Crystal, Case, Theory, Remark, "Initial-state In 3d BE shift vs. pristine bulk (one atom, 1.4 Å from defect center) [eV]", "Initial-state In 3d BE shift vs. pristine bulk (one atom, 2.3 Å from defect center) [eV]", "Initial-state In 3d BE shift vs. pristine bulk (one atom, 2.9 Å from defect center) [eV]", "Initial-state In 3d BE shift vs. pristine bulk (one atom, 3.5 Å from defect center) [eV]", "Initial-state In 3d BE shift vs. pristine bulk (one atom, 4.0 Å from defect center) [eV]", "Initial-state In 3d BE shift vs. pristine bulk (one atom, 4.2 Å from defect center) [eV]"
c-diindium trioxide, "O-O pair (Oᵢ–Oᵢ), q = -2", r2SCAN, "such values missed their lab check, which had only other elements", -0.66, -0.75, -0.88, -0.95, -0.48, -0.92